Simulation summary

hydroxylated (101) surface of α-cristobalite SiO2, 4.9 OH nm⁻², all single silanols, reaction O-SiH2(NEt2)* + H → O-SiH(NEt2)* + H2 (hydrogen abstraction by a radical; following O-H* + SiH2(NEt2)2 → O-SiH2(NEt2)* + HNEt2; the grafted Si is bonded to one O of the surface), 1.63 nm² surface cell / rev-vdW-DF2//r2SCAN+rVV10 (remark: not checked against measurements; no saddle was found) / overall activation energy, largest rise from any state to a later one, with desorption included 0.05 eV
hydroxylated monoclinic HfO2(-111), with 2.3 terminal OH and 2.3 bridging OH per nm², reaction O-H* + Hf(OtBu)4 → O-Hf(OtBu)3* + tBuOH (first ligand exchange), 1.31 nm² cell / HSE06-D3(BJ)//r2SCAN+rVV10 (remark: r2SCAN+rVV10 missed its lab check on barriers; a higher saddle may lie on the way) / overall activation energy, largest rise from any state to a later one, with desorption included 1.33 eV
inward diffusion of N at the Ru(0001) surface, 1.7 N atoms/nm², from its most stable site on the surface to that up to 2.15 Å deep / RPBE on rescaled rev-vdW-DF2 geometries / overall barrier height excluding zero-point energy 2.84 eV